Simulation summary

compound; system; method; remark; ¹⁷⁷Hf isotropic hyperfine parameter a_iso [MHz]; ¹⁷⁷Hf anisotropic hyperfine parameter b (A∥ = a + 2b) [MHz]
baddeleyite-type hafnium oxide; fluorine substituting for oxygen paired with nitrogen substituting for oxygen, charge +1, spin 1/2, on the O site with 3 Hf at a mean 2.08 Å and the O site with 3 Hf at a mean 2.08 Å, about C1 symmetry, nucleus: Hf with 6 O at 2.03 to 2.24 Å and 1 N at 2.18 Å, 2.18 Å from the atom with the most spin; PBEsol on HSE06 geometries; "this charge is never the stable one; the isotropic part lacks core polarization"; -16.6; -0.29